First-principles data

[DFT (r2SCAN)] La3Ag4Sn4 in C2/m: density of states within about 0.4 eV of the Fermi level = 0.258 states/eV per atom